| Compound | Symmetry | Method | Result |
|---|---|---|---|
| cubic ZnTa₄Te₄Se₄ | F4̄3m | r²SCAN+rVV10 | bulk elastic modulus 68 GPa |
| tetragonal VMn₆Ge (vanadium manganese germanide) | P4/mmm | DFT (r2SCAN) | average Bader volume per V atom 12.6 Å³; average Bader volume per Mn atom 13.9 Å³; average Bader volume per Ge atom 19.3 Å³ |